DFT results

compound & system & theory & remark & result \\
\hline
unmodified tungsten (110) & ordered monolayer of the alcohol C12H26O (R-OH → RO* + ½ H2, R = dodecyl) & optB88-vdW on rev-vdW-DF2 geometries & not checked against measurements; a small difference, which magnifies errors & differential reaction energy per molecule from 3.54 to 4.04 molecules/nm² (negative = favorable) -2.7 eV; differential reaction energy per molecule from 4.04 to 4.72 molecules/nm² (negative = favorable) -2.7 eV \\
bare Mo(110) slab & inhibitor layer of p-toluidine (bound by toluidine → C7H8N* + ½ H2), 1.54 nm² periodic slab model & RPBE//r2SCAN+rVV10 & r2SCAN+rVV10 missed its lab check on layers' densities and losses & differential reaction energy per molecule between coverages of 0 and 0.7 nm⁻² -1.18 eV; differential reaction energy per molecule between coverages of 0.7 and 1.3 nm⁻² -0.73 eV; differential reaction energy per molecule between coverages of 1.3 and 2 nm⁻² 0.28 eV; differential reaction energy per molecule between coverages of 2 and 2.6 nm⁻² 1.95 eV \\
bare anatase TiO2(101) & ordered monolayer of the carboxylic acid C19H38O2 (R-COOH → RCOO* + H*, R = octadecyl, H* on a surface anion) & rev-vdW-DF2 & not checked against measurements; a small difference, which magnifies errors & differential reaction energy per molecule from 2.58 to 3.45 molecules/nm² (negative = favorable) -2.8 eV; differential reaction energy per molecule from 3.45 to 5.17 molecules/nm² (negative = favorable) -2.6 eV \\
pristine (-111) facet of monoclinic-phase HfO2 & ordered monolayer of the phosphonic acid C11H25O4P (R-PO(OH)2 → RPO3H* + H*, R = 11-hydroxyundecyl, H* on a surface anion) & r2SCAN+rVV10 on rev-vdW-DF2 geometries & not checked against measurements; a small difference, which magnifies errors; at one density or more, a proton has passed between the heads, so the equation gives their average form; at one density or more, protons moved, so the layer isn't quite the equation's product & differential reaction energy per molecule from 2.29 to 4.58 molecules/nm² (negative = favorable) -3.0 eV \\
bare Cu(111) & inhibitor layer of butanoic acid (bound by nPrCOOH → C4H7O2* + ½ H2), 1.48 nm² cell & RPBE//r2SCAN+rVV10 & r2SCAN+rVV10 missed its lab check on layers' densities and losses & differential reaction energy per molecule between coverages of 4 and 4.7 nm⁻² -0.53 eV; differential reaction energy per molecule between coverages of 4.7 and 5.4 nm⁻² 1.32 eV; differential reaction energy per molecule between coverages of 5.4 and 6.1 nm⁻² 2.85 eV; differential reaction energy per molecule between coverages of 6.1 and 6.7 nm⁻² 3.61 eV \\
bare Cu2O(111) & ordered monolayer of the phosphonic acid C11H23O3P (R-PO(OH)2 → RPO3H* + H*, R = undec-10-enyl, H* on a surface anion) & r2SCAN+rVV10 on rev-vdW-DF2 geometries & not checked against measurements; a non-stoichiometric surface may be more stable; a small difference, which magnifies errors; at one density or more, not every molecule is bonded to the surface; at one density or more, protons moved, so the layer isn't quite the equation's product; at one density or more, includes a rearrangement of the surface & differential reaction energy per molecule from 3.23 to 4.84 molecules/nm² (negative = favorable) -2.6 eV \\
hydroxylated α-cristobalite SiO2(101) with 4.9 OH/nm² as single silanols & ordered monolayer of the silanetriol C8H20O3Si (O-H* + R-Si(OH)3 → O-Si(OH)2R* + H2O, R = octyl) & rev-vdW-DF2 & not checked against measurements; the silanes aren't cross-linked; a small difference, which magnifies errors & differential reaction energy per molecule from 2.45 to 4.90 molecules/nm² (negative = favorable) -1.2 eV \\
bare (100) face of TiN & inhibitor layer of trimethoxy(phenyl)silane (bound by SiPh(OMe)3 → SiC8H11O2* + CH3O*), 1.78 nm² periodic slab model & optB88-vdW//r2SCAN+rVV10 & r2SCAN+rVV10 missed its lab check on layers' densities and losses & differential reaction energy per molecule between coverages of 0 and 0.6 nm⁻² -2.03 eV \\
a-Al2O3 slab with 7.2 surface OH per nm² & inhibitor layer of 1-octanethiol (bound by OctSH + OH* → C8H17S* + H2O), 1.11 nm² periodic slab model & optB88-vdW//r2SCAN+rVV10 & r2SCAN+rVV10 missed its lab check on layers' densities and losses; one patch of a glass that a learned potential made; the full layer is unfavourable at 200 °C and 100 Pa; the slab has a lower form & differential reaction energy per molecule between coverages of 3.6 and 4.5 nm⁻² 0.07 eV; differential reaction energy per molecule between coverages of 4.5 and 5.4 nm⁻² 0.10 eV \\
pristine (001) facet of monoclinic-phase WO3 & ordered monolayer of the thiol C12H10S (R-SH → RS* + H*, R = biphenyl-4-yl, H* on a surface anion) & rev-vdW-DF2 & not checked against measurements; a small difference, which magnifies errors; at one density or more, protons moved, so the layer isn't quite the equation's product & differential reaction energy per molecule from 1.84 to 3.69 molecules/nm² (negative = favorable) -1.5 eV \\
unmodified ruthenium (0001) & ordered monolayer of the phosphonic acid C4H11O3P (R-PO(OH)2 → RPO3* + H2, R = butyl) & BEEF-vdW on rev-vdW-DF2 geometries & not checked against measurements; a small difference, which magnifies errors & differential reaction energy per molecule from 3.17 to 3.97 molecules/nm² (negative = favorable) -1.9 eV; differential reaction energy per molecule from 3.97 to 4.54 molecules/nm² (negative = favorable) -0.6 eV \\
Si(100)-(2×1):H with one H per dimer atom & inhibitor layer of ethanol (bound by EtOH → C2H5O* + H*, opening a bond of the surface), 1.18 nm² periodic slab model & r2SCAN+rVV10 & this method missed its lab check on layers' densities and losses; this layer may not form & differential reaction energy per molecule between coverages of 0 and 0.8 nm⁻² -0.96 eV; differential reaction energy per molecule between coverages of 0.8 and 1.7 nm⁻² -1.10 eV; differential reaction energy per molecule between coverages of 1.7 and 2.5 nm⁻² -0.52 eV; differential reaction energy per molecule between coverages of 2.5 and 3.4 nm⁻² -0.58 eV \\
bare Co(0001) & inhibitor layer of butanal (bound by butanal → C4H7O* + ½ H2), 1.47 nm² cell & rev-vdW-DF2//r2SCAN+rVV10 & r2SCAN+rVV10 missed its lab check on layers' densities and losses & differential reaction energy per molecule between coverages of 4.1 and 4.8 nm⁻² -0.86 eV; differential reaction energy per molecule between coverages of 4.8 and 5.4 nm⁻² -0.53 eV; differential reaction energy per molecule between coverages of 5.4 and 6.1 nm⁻² -0.21 eV; differential reaction energy per molecule between coverages of 6.1 and 6.8 nm⁻² 1.33 eV \\
NH2/NH-terminated amorphous Si3N4 (4.3 NH2/nm², 4.3 NH/nm²) & inhibitor layer of ethanol (bound by EtOH → C2H5O* + H*, opening a bond of the surface), 1.16 nm² periodic slab model & optB88-vdW//r2SCAN+rVV10 & r2SCAN+rVV10 missed its lab check on layers' densities and losses; one more molecule would fit; one patch of a glass that a learned potential made; sensitive to the site; the slab has a lower form; this layer may not form & differential reaction energy per molecule between coverages of 0.9 and 1.7 nm⁻² -1.46 eV; differential reaction energy per molecule between coverages of 1.7 and 2.6 nm⁻² -0.98 eV \\